Computed values

| crystal | symmetry | system | functional | magnetic moment [μB per atom] |
|---|---|---|---|---|
| RbFeCl₃ | #194 | - | r²SCAN+rVV10 | 0.80 |
| MnVInB₂ | #12 | - | PBEsol | 0.07 |
| Fe₆PtSi | #123 | - | PBE | 1.80 |
| CoTa₂O₆ | #12 | - | PW91+U | 0.33 |
| ordered CrAs₀.₅Sb₀.₅ | #31 | (100) slab, film thickness 3.6 Å | LDA | 1.38 |
| CrNbSe₄ | #10 | isolated sheet, 1 monolayer | PBE | 0.42 |
| VSnS₂Se₂ | #6 | isolated sheet, 2-layer-thick film | PBE+D3(BJ) | 0.14 |
| CoNiBr₄ | #12 | isolated sheet, 2-layer-thick film | LDA | 0.81 |
| TiFeSb4 | I422 | (100) surface, 6.6 Å film | WC | 0.28 |
| V₂CO₂ | #119 | - | r²SCAN+rVV10 | 0.36 |
| TiGeSi₂C₂Sn₂ | #156 | - | PBEsol | 0.29 |
| FeNiB | #69 | (110) slab, film thickness 5.3 Å | PBEsol | 0.76 |